Computed values

With BEEF-vdW, we obtain for the (101) surface of Tl2WBr6 (space group I4/m) (film 11.7 angstroms in thickness) (remark: doubtful: it includes the strain energy of another functional's geometry) a specific surface energy of 0.12 J/m2.
Calculations on the (110) surface of CsCl-type LiTl (film 16.9 angstroms in thickness) with rev-vdW-DF2 (remark: doubtful: it includes the strain energy of another functional's geometry) yield a specific surface energy of 0.57 J/m2.